Simulation summary

Formula, Space group, Method, b-axis electron effective mass [m0], me* along a [m0], Electron effective mass along the c axis [m0]
NaAgSe, "Pnma, No. 62", DFT (r2SCAN), 0.10, 0.11, 0.16